When Nb1 O5 Ta1 (Pm) (uniaxial strain ∥ [001]: +3%) is calculated with MACE-MPA-0 (machine-learned potential) (remark: doubtful), the ΔE vs. the undeformed cell is 4.451 meV per atom and the uniaxial stress (+ tensile, − compressive) is 3.411 GPa.

We ran PET-MAD-S 1.6 (machine-learned potential) on ordered Hf0.75Ti0.25O2 (P2/m) (at p = 3 GPa) and found that its atomic volume is 12 Å3/atom.

We ran DFT-PBE on Ag1 W3 (P2/m) and found that its atomic volume is 16 Å3/atom.

We ran PBEsol+U on Cd2 Mn1 Te3 (Cm) (uniaxial strain ∥ [010]: +3%) and found that its theoretical band gap Eg is 1.1 eV.

When C2 Hf1 Ta1 (Pm) is calculated with PET-MAD-S 1.6 (machine-learned potential), the lowest optical phonon frequency at Γ (imaginary shown as negative) is 91.72 cm⁻¹.

When 2H-SiC (P63mc) (started as wurtzite) is calculated with GW (G0W0 from PBE), the theoretical band gap Eg is 3.1 eV. Experiment gives SiC (P63mc) a band gap of 3.2 eV (2H).

We ran PET-OMAD-S (machine-learned potential) on C1 N1 Nb1 W1 (Pmm2) (+1.5% shear, axes [001] and [010]) and found that its ΔE vs. the undeformed cell is 1.382 meV per atom and its shearing stress is 2.775 GPa.

We ran DFT-PBE on SnSi5 (P3m1) and found that its G_Hill is 48.43 GPa, its aggregate Young's modulus Y (VRH) is 119.3 GPa, its elastic constant C11 is 141.1 GPa, its elastic constant C12 is 43.06 GPa, its elastic constant C13 is 33.88 GPa and its elastic constant C33 is 162.3 GPa.